First-principles data

PBE gives ordered Sn₀.₅Si₀.₅O₂ (space group #4) (biaxially strained by +0.5% in the (010) plane) a mean electron effective mass of 0.54 m_e.
mBJ gives CdCoF₄ (space group #65) a mean electron effective mass of 0.62 m_e.
r2SCAN+rVV10 gives Sn₂PtS₄Se₂ (space group #164) a mean electron effective mass of 0.35 m_e.
PBE gives SnGeHf₂O₈ (space group #35) a mean electron effective mass of 0.40 m_e.